When an O atom in an interstitial site of the asymmetric 77° (9 5̄ 4̄ 3̄)/(3̄ 8 5̄ 7̄) GB in hcp Ru (site ranked 98 of 116 by stability with a machine-learned interatomic potential (1 = most stable), 1.09 solute atoms/nm²) is calculated with r²SCAN + Landauer transport (remark: this method missed its lab check on pure metals' clean boundaries; may depend on the cell's size), the segregation-induced change in GB specific resistance is 0.116 fΩ m², the specific resistance is 0.820 fΩ m², the average electron reflection coefficient, incident from the (9 5̄ 4̄ 3̄) grain is 54.9 %, the average electron reflection coefficient, incident from the (3̄ 8 5̄ 7̄) grain is 58.3 % and the areal Landauer conductance is 0.6907 ×10¹⁵ S/m².
We ran HISS on N on O's site in amorphous In-Ga-Zn oxide (In:Ga:Zn = 3:2:1) (at an O site originally bonded to In at 2.08 Å, In at 2.13 Å, In at 2.27 Å) (remark: a learned potential made the glass; not checked against measurements, and a related check on crystals missed; a single hole may be bound too weakly; one site in one model) and found that its effective two-electron correlation energy (U_eff) is -0.29 eV.
When a pair of neutral Be and As atoms in vacuum (pair potential normalized to the Coulomb repulsion of the bare nuclei, lowest electronic state obtained) is calculated with scalar-relativistic r²SCAN (remark: not checked against measurements), the screening function Φ(R = 0.35 Å) is 0.142, the screening function Φ(R = 0.4 Å) is 0.119, the screening function Φ(R = 0.45 Å) is 0.0989, the screening function Φ(R = 0.5 Å) is 0.0814, the screening function Φ(R = 0.6 Å) is 0.0549 and the screening function Φ(R = 0.7 Å) is 0.0380.
We ran DD-PBE0 on oxygen vacancy (V_O) in amorphous indium gallium zinc oxide with In:Ga:Zn = 1:3:2 (sample #1 (168 atoms), Fermi level at the CBM, relative to ½O₂) (remark: a learned potential made the glass; not checked against measurements; corrected for the glass's own relaxation) and found that its E_f + E_m (lowest formation energy, long-range migration barrier), q = +2 is 5.34 eV.
We ran hybrid DFT (HSE06) on Mg on Si's site next to interstitial H in alpha-quartz SiO2 (P3221) (charge 0, spin 1/2, about C1 symmetry, nucleus: O with 2 Si at 1.61 to 1.62 Å, 5.06 Å from the atom with the most spin) and found that its smallest-magnitude principal value of the ¹⁷O hyperfine tensor is 0.04 MHz, its principal component of A(¹⁷O) with the second-largest magnitude is -0.04 MHz, its principal component of A(¹⁷O) with the largest absolute value is -18.0 MHz and its core-polarization contribution to the ¹⁷O isotropic hyperfine coupling constant is 4.81 MHz.
We ran PBE0-D3(BJ)//ωB97X-D3(BJ) on dissociative electron attachment to gas-phase GeH₂I₂ yielding GeHI₂⁻ + H (remark: not checked against measurements) and found that its minimum energy thermochemically required for the reaction at 0 K is -0.06 eV.
We ran DFT (PBEsol) on TaRhTe4 (Pmn21) (r2SCAN structure, axes a < b < c) (remark: without dispersion, so weakly bound layers or chains may lie too far apart) and found that its ballistic-limit conductance per cross-sectional area, current crossing the (111) plane is 0.0720 ×10¹⁵ S/m².
When V_O near the a-SiO₂/a-InGaZnO₄ interface, model 2 (5.4 Å into the amorphous SiO2 from interface 1, total charge 0, reaction: Si-Si + HF → Si-F + H-Si) is calculated with RPBE + transition-state theory with a kT/h prefactor (remark: one path at one site in one model; not checked against measurements), the lg(k_f/s⁻¹), ZPE-corrected, at 125 °C is -9.1, the lg(k_f/s⁻¹), ZPE-corrected, at 400 °C is 0.1, the common logarithm of the zero-point-corrected back-reaction rate in s⁻¹ at 125 °C is -14.4 and the common logarithm of the zero-point-corrected back-reaction rate in s⁻¹ at 400 °C is -3.0.
We ran r²SCAN on r²SCAN+rVV10 geometries on a surface Ir atom (bonded to 9 Ir, and to Cl of the adsorbate; 1.2 Å below the adsorbate-free surface's top heavy atom; one of 2 alike) beside intact adsorbed BCl3 on Ir(111) with one fcc-bound O atom per four top-layer Ir atoms (2×2 periodicity) (0.98 nm⁻² coverage) (remark: partly dissociated, with a bond stretched by over 18%; a bond of the surface opens) and found that its ground-state Bader charge of Ir is 0.10 e, its Q_Bader of Ir (final state, incl. core-hole charge) is -0.07 e and its max–min spread in initial-state Ir 4f7/2 chemical shifts among like atoms is 0.25 eV.
When Ge (Fd3̄m) (under (111)[1̄1̄2] shear, all other stress components relaxed) is calculated with DFT (r2SCAN), the d(Ge–Ge) (most elongated Ge–Ge bond, shear strain γ = 0%) is 2.460 Å, the d(Ge–Ge) (most elongated Ge–Ge bond, shear strain γ = 1.4%) is 2.460 Å, the d(Ge–Ge) (most elongated Ge–Ge bond, shear strain γ = 3.5%) is 2.462 Å, the d(Ge–Ge) (most elongated Ge–Ge bond, shear strain γ = 7%) is 2.467 Å, the d(Ge–Ge) (most elongated Ge–Ge bond, shear strain γ = 10.5%) is 2.477 Å and the d(Ge–Ge) (most elongated Ge–Ge bond, shear strain γ = 14%) is 2.492 Å.
We ran r²SCAN with HSE06 band edges on the point defect Cr_Te in paratellurite (TeO₂) (remark: this method missed its lab check) and found that its max. stable charge state q is 2 e and its lowest stable charge state q is -2 e.
We ran optB88-vdW//rev-vdW-DF2 on scission of surface-bound Ti(NH₂)Br₂ into surface-bound TiBr₂ and NH₂ on the N/Ti termination of TiN(100) (remark: the same calculation in rev-vdW-DF2 missed its lab check) and found that its transition-state energy relative to the adsorbed reactant is 1.33 eV.
We ran RPBE//rev-vdW-DF2 on CF₄* dissociation to CF₃* + F* at the (110) surface of molybdenum and found that its transition-state energy relative to the adsorbed reactant is 1.34 eV and its E_TS relative to the gas-phase reactant is 1.40 eV.
When BCl3 adsorbed on Si(110), with one H on each top Si atom (coverage 0.80 per nm², intact) is calculated with RPBE-D3//r²SCAN+rVV10 (remark: not checked against measurements), the binding energy to the surface (negative if bound) is -0.27 eV.
We ran scalar-relativistic r²SCAN on an isolated pair of neutral Sr and Au atoms (lowest electronic state found, relative to the separate atoms) (remark: not checked against measurements) and found that its interaction potential at an internuclear distance of 0.8 Å is 661.9 eV, its interaction potential at an internuclear distance of 0.9 Å is 403.5 eV, its interaction potential at an internuclear distance of 1 Å is 249.7 eV, its interaction potential at an internuclear distance of 1.1 Å is 157.3 eV, its interaction potential at an internuclear distance of 1.2 Å is 100.5 eV and its interaction potential at an internuclear distance of 1.3 Å is 64.79 eV.
We ran rev-vdW-DF2 with spin-orbit coupling on a 4-layer-thick WS₂ sheet with an AbA-BcB-CaC-AbA stacking arrangement (stacking sequence read from the bottom up, capital letters denote anions) (remark: not checked against measurements) and found that its layer-resolved CBM weight (layer 1, numbered bottom to top) is 36 %, its layer-resolved CBM weight (layer 2, numbered bottom to top) is 41 %, its layer-resolved CBM weight (layer 3, numbered bottom to top) is 19 % and its layer-resolved CBM weight (layer 4, numbered bottom to top) is 4 %.
We ran transition-state theory on r²SCAN+rVV10 with RPBE's prefactor on one adsorbed Cu atom on a (0001)-oriented Co substrate compressed by 3% along both in-plane directions (remark: not checked against measurements; only a scale, as the barrier is under 3 kT) and found that its hopping rate per path in the easiest direction at 25 °C is 2.6e+11 s⁻¹, its hopping rate per path in the easiest direction at 100 °C is 3.7e+11 s⁻¹, its hopping rate per path in the easiest direction at 250 °C is 5.6e+11 s⁻¹ and its hopping rate per path in the easiest direction at 400 °C is 7.1e+11 s⁻¹.
When a substrate-free film of 3 cation layers cut parallel to (112̄0) from a wurtzite-type AlN crystal (P63mc) (bare surfaces) is calculated with r²SCAN+rVV10 (remark: not checked against measurements), the fraction of the bulk polar displacement present at the slab centre, along the bulk polar direction is 109 %, the magnitude of the in-plane cation–anion polar displacement at the film center is 0.638 Å and the abs. OOP polar displacement, cations vs. anions, film center is 0.000 Å.
When the surface dissociation step CH₃C(CH₃)NC(CH₃)N* + * → CH₃C(CH₂)NC(CH₃)N* + H* on Al/Ni-terminated NiAl(110) is calculated with optB88-vdW//rev-vdW-DF2 (remark: the same calculation in rev-vdW-DF2 missed its lab check), the transition-state energy relative to the adsorbed reactant is 0.70 eV.
We ran r²SCAN+rVV10//rev-vdW-DF2 on TaNF₃* → TaNF₂* + F* on the N-terminated ε-TaN(101̄1) surface (remark: this method puts whole depositions too far uphill) and found that its ΔE of reaction with adsorbates at infinite separation is -0.49 eV.
When the reaction Ti-O + HF → Ti-F + H-O of one molecule with one Ti-O bond in amorphous TiO₂ network (attack on the Ti of an TiO6 unit at one 1.88 Å bond chosen for a low saddle point, leaving O shared by 3 Ti at 94° and 131° to that bond) is calculated with transition-state theory on r²SCAN+rVV10 (remark: not checked against measurements; a learned potential made the glass; the attacked bond doesn't fully break; a higher saddle may lie on the way; no tunnelling or back reaction), the log10 prefactor (s⁻¹, incl. ZPE term, 25 °C) is 13.3, the log10 prefactor (s⁻¹, incl. ZPE term, 400 °C) is 12.7 and the log10 prefactor (s⁻¹, incl. ZPE term, 900 °C) is 12.4.
We ran DFT (r2SCAN) on an extra Cu atom in hydrogenated amorphous silicon nitride (SiN:H) with 20% H (charge 0, mean over cells' lowest sites) (remark: not checked against measurements; the glass is a bond-switching model; the glass settled further in some cells; the guest binds to a flaw of the glass in some cells) and found that its incorporation energy with respect to bulk Cu is 2.08 eV and its insertion energy relative to an isolated Cu atom is -1.82 eV.
We ran DD-PBE0 on HSE06 geometries on Oᵢ–Al_Si in β-Si₃N₄ (charge +1, spin 1, about C1 symmetry, nucleus: Si with 4 N at 1.72 to 1.74 Å, 3.49 Å from the atom with the most spin) and found that its spin density integrated over the atom's Voronoi cell is 0.005 electrons.
We ran HSE06 on r²SCAN+rVV10 geometries on a vacuum-separated Hf₀.₅Zr₀.₅O₂ (010) slab containing 6 cation planes and constructed from the non-centrosymmetric orthorhombic structure (space group Pca2_1) (polar axis: c, ordering: alternate Hf/Zr planes, surface substitution: O → NH, count on each face: 1 per 27 Å² cell) (remark: not checked against measurements) and found that its γ_surf (mean of both faces, relative to the crystal and free NH3 and H2O at 0 K) is 2.49 J/m^2, its energy with respect to the bulk monoclinic (P21/c) phase and isolated NH₃ and H₂O molecules at 0 K is 755.4 meV per cation, its relative energy of the parent bulk polymorph, referenced to bulk monoclinic P21/c is 66.5 meV per cation and its ΔE per O → NH substitution vs. the bare slab (NH₃ in, H₂O out, negative if favorable) is 1.102 eV.